crystal	space group	system	method	distance from the Y atom to its nearest neighbour, Si (charge +4) [Å]	displacement of the Y atom from the lattice site (charge +4) [Å]	distance from the Y atom to its nearest neighbour, Si (charge +3) [Å]	displacement of the Y atom from the lattice site (charge +3) [Å]	distance from the Y atom to its nearest neighbour, Si (charge +2) [Å]	displacement of the Y atom from the lattice site (charge +2) [Å]
3C-SiC	F-43m	Y incorporated on the C sublattice	HSE06	2.47	1.02	2.45	1.04	2.46	0.97